Simulation summary

Crystal, Symmetry, System, Method, Remark, Result
hydrogen-decorated oxygen vacancy close to the a-Al2O3/bixbyite-In2O3(001) interface, -, "4.7 Å inside the bixbyite In2O3 layer, measured from interface 1", DFT (r2SCAN), one site in one model; the passivant doesn't stay bonded at the defect; its depth differs with its charge; this method missed its lab check, "equilibrium O-H bond length, charge state +3 0.970 Å; O-H stretch harmonic vibrational frequency in the +3 charge state 3660 cm⁻¹; O-H stretch wavenumber with anharmonic correction, charge +3 3473 cm⁻¹; harmonic O–²H stretching frequency, charge state +3 2665 cm⁻¹; anharmonic O-D stretch wavenumber at charge state +3 2565 cm⁻¹"
amorphous Si2N2O, -, "reaction Si-O + HCl → Si-Cl + H-O of one molecule with one Si-O bond, at one 1.63 Å bond picked for a low transition state, with the attacked Si bonded to 3 O and 1 N, and the leaving O to 2 Si at an angle of 122° to the bond, with the molecule beside it, before it reacts", r²SCAN+rVV10, a learned potential made the glass, q_Bader(attacked Si) 3.19 e; Bader effective charge of the departing O atom -1.63 e; Bader charge q of the Cl from the incoming molecule -0.43 e; net Bader charge on the transferring H 0.41 e
amorphous InGaZnO4, -, "H atom (of a hydroxyl; nearest O at 0.969 and 2.27 Å; its O has Ga at 1.94 Å (which has 5 O), Zn at 2.25 Å (5 O), In at 2.39 Å (5 O)) at an O vacancy holding two H (charge +2; as one H on metal and a hydroxyl; the missing O was bonded to 3 In and 1 Zn; nearest metals In at 2.0 Å, In at 2.3 Å, In at 2.4 Å, Zn at 2.4 Å and Zn at 3.0 Å)", HSE06 on r²SCAN geometries, "such values missed their lab check, which had only other elements; a learned potential made the glass", NQCC C_Q for ²H 0.292 MHz; ηQ 0.03
separation of gas-phase Ni(NH2) into neutral Ni and NH2 fragments, -, -, ωB97M-V//ωB97X-D3(BJ), not checked against measurements; the double hybrid and the other functionals disagree, 0 K bond dissociation energy 2.84 eV
wurtzite AlN, -, Sn_Al, DFT (r2SCAN), -, "r_min(Sn–N), charge state q = -1 2.15 Å; off-center displacement of Sn (charge state -1) 0.07 Å"
splitting of SiH3SiH2* into SiH3* + SiH2* on the mixed nickel/silicon-terminated NiSi(111) surface, -, -, optB88-vdW//rev-vdW-DF2, the same calculation in rev-vdW-DF2 missed its lab check; the saddle has no imaginary mode on a rigid slab; an earlier saddle may be higher, energy barrier for the surface reaction from the adsorbed initial state 0.29 eV
diamond cubic Si, Fd-3m, Re on Si's site, DFT (r2SCAN), "may be far off, from a poor partition", QTAIM charge of the Re atom with the defect in the +1 charge state -0.97 e; QTAIM charge of the Re atom with the defect in the 0 charge state -1.06 e; QTAIM charge of the Re atom with the defect in the -1 charge state -1.34 e
bare monoclinic-phase HfO2 (-111) substrate, -, "surface Hf atom (bonded to 6 O, and to F of the adsorbate; 1.2 Å below the adsorbate-free surface's top heavy atom) beside intact adsorbed SF6, coverage 0.76 × 10¹⁴ cm⁻²", HSE06 ΔSCF on r²SCAN+rVV10 geometries, "its lab check passed, but had no case like this; less sure for a transition metal in a compound", Hf 4f7/2 core-level shift with respect to the substrate line 0.32 eV